formula & symmetry & theory & remark & calculated band gap [eV] \\
\hline
In4NdNi & Cmcm, No. 63 & r2SCAN & 4f levels left out & 0.00 \\
Ca6GaN5 & P63/mcm & HSE06 & - & 1.63 \\
K4W2O6S2·3H2O & C2/c, No. 15 & HSE06 & - & 5.07 \\
La2CuRuO6 & C2/m & HSE06 & - & 1.28 \\
Np3O9Rb & P1, No. 1 & r2SCAN+U & - & 1.37 \\
YHIBr & R3m & HSE06 & - & 4.03 \\
GePdRhTi & I-4m2, No. 119 & r2SCAN & - & 0.00 \\
Ni3RhSc2 & R-3m, No. 166 & r2SCAN & - & 0.00 \\